DFT results

r²SCAN molecular dynamics predicts that the recoil ejection of O from the surface of clean monoclinic ZrO2(-111) surface (1.33 nm² slab at 0 K, outermost O with 2 bonds to substrate Zr, launched at 10.6 eV along the outward normal, single run) has an upward displacement of the O atom at 4.9 fs of 0.54 Å, an upward displacement of the O atom at 10.56 fs of 1.07 Å, an upward displacement of the O atom at 16.35 fs of 1.51 Å, an upward displacement of the O atom at 24.68 fs of 2.03 Å, an upward displacement of the O atom at 34.19 fs of 2.54 Å and an upward displacement of the O atom at 44.9 fs of 3.05 Å.